HfNbSi$_4$Ti$_2$ (Pmmm, no. 47), ε$_{biax}$ = -1% in the (001) plane by PBEsol -> longest Si–X distance (X = first-shell neighbor) 2.973 Å, out-of-plane strain normal to (001) 1.005 %
Ni8Ge3Si5 (Pm), -0.75% biaxial strain in the (001) plane by PBEsol -> longest Si–X distance (X = first-shell neighbor) 2.708 Å, out-of-plane strain normal to (001) 0.752 %
CoNi4Si10 (Immm), -1% biaxial strain in the (010) plane by PBEsol -> longest Si–X distance (X = first-shell neighbor) 2.749 Å, out-of-plane strain normal to (010) 1.289 %
GeSi3 (Cm), +1% uniaxial strain along [100] by PBEsol -> longest Si–X distance (X = first-shell neighbor) 2.427 Å, mean transverse normal strain -0.212 %
Co2GeSi (P21), -0.8% biaxial strain in the (100) plane by PBE -> longest Si–X distance (X = first-shell neighbor) 2.848 Å, out-of-plane strain normal to (100) 0.735 %
Ge$_3$Ni$_2$Pt$_2$Si (Pm, no. 6), uniaxially strained by +3.6% along [010] by PBE -> longest Si–X distance (X = first-shell neighbor) 2.978 Å, mean transverse normal strain -1.359 %
silicon dioxide (Pccn, no. 56), ε$_{biax}$ = -0.8% in the (100) plane by PBEsol -> longest Si–X distance (X = first-shell neighbor) 1.627 Å, out-of-plane strain normal to (100) 0.772 %
Co$_4$NiSi$_{10}$ (Immm, no. 71) by r2SCAN -> longest Si–X distance (X = first-shell neighbor) 2.683 Å